Calculated properties

| compound | case | functional | remark | bonded Mo–H distance [Å] | minimum Mo–Mo bond length [Å] | max. Mo-Mo bond distance [Å] | Mo–C bond length to the adsorbate [Å] | d(Mo_surf–Mo_ads) [Å] |
|---|---|---|---|---|---|---|---|---|
| clean (110) surface of molybdenum | surface Mo atom (bonded to H and 10 Mo, and to C and Mo of the adsorbate; 0.1 Å above the adsorbate-free surface's top heavy atom; one of 2 alike) beside reacted Mo(C6H6)2 (split into C12H11Mo (on Mo) and H (on Mo)), coverage 0.89 × 10¹⁴ cm⁻² | r2SCAN+rVV10 | other products may be lower | 1.89 | 2.63 | 3.36 | 2.63 | 2.81 |